Calculated properties

Cs2AlP3O10 in P21/c, at 300 K | r²SCAN | median heat-carrier speed in the most thermally conductive direction 1.4 km s⁻¹ | median relaxation time τ of the heat carriers in the direction of maximum thermal conductivity 3.6 ps
BaYCuFeO5 in P4mm, no. 99, at 600 K | r2SCAN+U | median heat-carrier speed in the most thermally conductive direction 2.4 km s⁻¹ | median relaxation time τ of the heat carriers in the direction of maximum thermal conductivity 1.9 ps
HoBi2O4Cl in P4/mmm, no. 123, at 600 K | r²SCAN | median speed of heat-carrying phonons along the lowest-κ direction 1.2 km s⁻¹ | median relaxation time τ of the heat carriers in the most thermally resistive direction 11 ps
SrBe2N2 in I4/mcm, no. 140, at 300 K | r²SCAN | median speed of heat-carrying phonons along the lowest-κ direction 3.1 km s⁻¹ | median relaxation time τ of the heat carriers in the most thermally resistive direction 8.4 ps